First-principles data

formula, symmetry, system, theory, remark, result
monoclinic GaScO₃, No. 8, -, GGA-PBE, doubtful, hole mass (harmonic mean over directions) 2.307 m_e
trigonal Mg₂SSe, No. 156, -, DFT-LDA, -, calculated band gap 2.4 eV
cubic Al₂PtTi, No. 225, -, GGA-PBEsol, -, volume 15 Å³/atom
SnGeSeTe, -, 2D sheet, HSE06@PBE, -, calculated band gap 0.9 eV
germanium selenide, -, 2D sheet, GGA-PBE, doubtful, ionization potential 6.1 eV
trigonal Sn₂W₂S₅Te₃, No. 156, +1% (0001) biaxial strain, r2SCAN+D3(BJ), -, volume 23 Å³/atom
orthorhombic PtWSe₄, No. 31, constrained to the WSnSe₄ lattice, LAK, -, calculated band gap 0.0 eV
monoclinic Ti₂HfO₆, No. 5, under +1.5% shear between [010] and [100], GGA-PBEsol, -, calculated band gap 3.8 eV
YScGaN3, Pm, -, MACE-MPA-0 (machine-learned potential), -, lowest optical phonon at the zone centre (negative if imaginary) 79.16 cm⁻¹
orthorhombic InScN₂, No. 31, +2.4% strain applied along the [001] axis, GGA-PBEsol, without LO-TO splitting, highest zone-center phonon 619 cm-1
monoclinic SnSi₂O₆, No. 5, pressure: 4 GPa, GLLB-SC, -, calculated band gap 6.4 eV
Cd3ZnSe2Te2, P3m1, -, Stillinger-Weber (force field), -, volume 29 Å³/atom
tetragonal potassium tetrafluoroscandate, No. 119, -, revPBE, -, hole mass (harmonic mean over directions) 4.532 m_e
YSc3As4, R-3m, -, PET-OMAD-S (machine-learned potential), -, volume 21 Å³/atom
tetragonal red lead, No. 135, -1% strain applied along the [100] axis, GGA-PBEsol, -, electron effective mass 0.36 m_e
trigonal GaInN₂, No. 156, under +1.2% shear between [0001] and [1-100], GGA-PBEsol, -, electron effective mass 0.05 m_e
B4N3P, Pmm2, -, HSE, -, calculated band gap 2.1 eV
trigonal Mg₃HgS₃Se, No. 156, -, GGA-PBE, -, density 3.745 g/cm³; mean distance to the nearest neighbour 2.507 Å; lattice constant a 4.132 Å; lattice constant c 13.46 Å; mean distance from the Mg site to its 4 nearest neighbours 2.499 Å
trigonal Fe₈ReW₃, No. 156, -, GGA-PBE, doubtful, density of states within about 0.4 eV of the Fermi level 1.135 states/eV per atom; spin polarisation near the Fermi level 4.21 %; largest spin moment on one atom 1.211 μB
trigonal MoTi₃S₇Se, No. 156, +3.6% strain applied along the [11-20] axis, WC, -, calculated band gap 0.0 eV
MoWO₆, -, "2D sheet, in-plane εxx = εyy = +1.5%", HSE03, -, calculated band gap 2.4 eV
cubic lead zirconate, -, starting from the Pm-3m structure, r²SCAN, -, formation energy -2.7 eV/atom
orthorhombic Nb₂ZrN₃, No. 71, "biaxially strained by +2.4% in the (100) plane, cell otherwise fixed", GGA-PBE, -, "density of states within about 0.2 eV of the Fermi level 0.396 states/eV per atom; energy relative to the unstrained cell 24.96 meV/atom; mean in-plane stress, positive in tension 14.29 GPa"
rutile-type silica, -, -, rSCAN, doubtful: it includes the strain energy of another functional's geometry, energy relative to the Imma structure 118.7 meV/atom
SrRuN2, P4/nmm, on the lattice of SrSnN2, GGA-PBE, -, mean distance to the nearest neighbour 2.199 Å; mean distance from the Ru site to its 5 nearest neighbours 2.096 Å
monoclinic SnGeSi₂O₈, No. 5, +1% (010) biaxial strain, MACE-MPA-0 (machine-learned potential), -, "energy relative to the unstrained cell 0.480 meV/atom; mean in-plane stress, positive in tension 0.464 GPa"
trigonal CaCd₂AsBi, No. 156, -, DFT-LDA, -, volume 26 Å³/atom
trigonal HgCdSTe, No. 156, -, PBE+D3(BJ), -, calculated band gap 0.0 eV
monoclinic iron phosphorus trisulfide, No. 12, -1.2% (001) biaxial strain, rev-vdW-DF2, not the ground state; doubtful: the gap is so narrow that the bands may be crossed or inverted, calculated band gap 0.1 eV
orthorhombic CrMoLi₄O₈, No. 38, -1.6% strain applied along the [010] axis, GGA-PBEsol, -, lattice constant a 6.297 Å; lattice constant b 5.713 Å; lattice constant c 8.602 Å; density 3.259 g/cm³; mean distance to the nearest neighbour 1.784 Å; shortest distance from O to its first shell of neighbours 1.642 Å
tetragonal PdIrSr₂O₆, No. 87, -, GGA-PBE, doubtful, spin polarisation near the Fermi level 9.61 %
trigonal Re₃WSe₂Te₆, No. 156, -, PET-OMat-S (machine-learned potential), doubtful: it includes the strain energy of another functional's geometry, formation energy 0.1 eV/atom